{"compound": "ordered W0.5Mo0.5Se1.5Te0.5", "space_group": "P3m1", "system": "neutral Se antisite on the W site (Se_W) (next to 6 Se), 36-atom supercell, elemental reference states", "method": "PBE+D3(BJ)", "energy of formation [eV]": 4.2}